DFT results

When GaAlAs2 (P-4m2) doped with silicon to 6.8×10²⁰ cm⁻³ (6.25% of the gallium sites) (chemically ordered alloy, periodic neutral impurities, r2SCAN lattice of the undoped host, spin-orbit coupling neglected) is calculated with r2SCAN meta-GGA (remark: not checked against measurements; the sampled k-points may miss some valleys), the Fermi level position above the CBM (pristine host, same electron density, compensating jellium) is 0.434 eV.

We ran TASK on r2SCAN geometries on ZnO (P63mc) with Y on 1.39% of the Zn sites (5.9×10²⁰ cm⁻³) (periodic array of neutral dopants, at the undoped r2SCAN lattice, no spin-orbit coupling) (remark: not checked against measurements) and found that its Fermi energy EF above the conduction-band minimum (CBM) is 0.781 eV.